Simulation summary

Within GGA-PBEsol, Na2Ge2BiSbTe6 [Cm] is found to have an energy of mixing ΔE_mix (reference states: NaGeBiTe3 and NaGeSbTe3, both in space group P3m1) of 0.489 meV atom⁻¹.